DFT results

SOGGA gives Ce2Li2O2TeS (space group Imma) a maximum spin magnetic moment on a single atom of 0.904 μ_B. DFT-r2SCAN gives Sr2Au4AgSn3 (space group P-4m2) (+2% biaxial strain in the (001) plane, other dimensions held) an average nearest-neighbour interatomic distance of 2.917 angstrom, a smallest first-neighbour distance of silver of 2.785 angstrom and a longest Ag bond length in the first coordination shell of 2.785 angstrom. BEEF-vdW gives In$_{2}$PbO$_{4}$ (space group #227) an elastic stiffness coefficient c$_{44}$ of 27.64 GPa, a Poisson's ratio (Hill) of 0.393, a polycrystalline longitudinal sound velocity of 4.383 km s⁻¹, a polycrystalline transverse sound velocity of 1.838 km s⁻¹ and a Θ$_{D}$ (elastic) of 245.3 K. DFT-PBEsol gives LaYAl2O6 (space group Imm2) (+1.6% uniaxial strain along [100]) a m$_{e}$* of 0.78 m_0.